With PBEsol, we obtain for tetragonal In5GaAs6 (#115) (remark: doubtful) a mean κ_lat (T = 300 K) of 14.07 W/mK, a κph ∥ c at 300 K of 11.88 W/mK and a directionally averaged lattice thermal conductivity at 300 K without isotope scattering of 14.10 W/mK.